* ScAl3N4 [Pm-3m, #221], neutral V_N defect (next to 4 Al and 2 Sc), relative to the pure elements, supercell of 32 atoms: GGA-PBE formation enthalpy 4.03 eV
* ScInN2 [P3m1, #156], (11-20)-oriented surface, 7.1 Å thin film: PET-OMAD-S (machine-learned potential) specific surface energy 1.51 J/m²
* HfZrN2 [P4/mmm, #123], (110)-oriented surface, 4.5 Å thin film: GGA-PBE workfunction 2.63 eV
* ZrGeSi4N8 [Pm, #6]: GFN1-xTB (tight binding) volume 12.0 A^3/atom
* CuGaS2 [Pmn2_1, #31], (100)-oriented surface, 5.7 Å thin film: GGA-PBE CBM depth below vacuum 4.34 eV
* α-quartz GeO2 [P3221], (0001) surface, 7.7 Å film: DFT-LDA (remark: doubtful: it includes the strain energy of another functional's geometry) specific surface energy 0.79 J/m²
* GaAl6As5Sb2 [Cm, #8], neutral V_Al defect (site 6 of 6), 42-atom supercell: r2SCAN meta-GGA (remark: doubtful: the moment doesn't fit the electron count, so bands are partly filled on this k-mesh) total spin magnetic moment of the cell 1.713 Bohr magnetons, largest local spin magnetic moment μ_spin 0.251 Bohr magnetons
* wurtzite GaAs, (11-20)-oriented surface, 12.0 Å thin film: r2SCAN meta-GGA IP 5.26 eV [observed: GaAs (F-43m): ionisation energy = 5.5 eV (photoemission threshold)]